Calculated properties

Compound  Symmetry  Theory  Result
MgZnSi2O6  R3  MACE-MPA-0 (machine-learned potential)  shear modulus (Hill average) 100.1 GPa; Young's modulus (Hill average) 248.8 GPa; highest zone-centre vibration of the computed cell 789.6 cm⁻¹; energy of mixing from ZnSiO3 and MgSiO3 in the R32 structure -10.28 meV/atom; Poisson's ratio (Hill average) 0.242; longitudinal speed of sound in a polycrystal 8.171 km/s
CdCr₂Se₄ spinel  -  MACE-MPA-0 (machine-learned potential)  shear modulus (Hill average) 22.82 GPa; Young's modulus (Hill average) 61.30 GPa; elastic constant C11 85.83 GPa; elastic constant C12 54.92 GPa; elastic constant C44 29.62 GPa; Poisson's ratio (Hill average) 0.343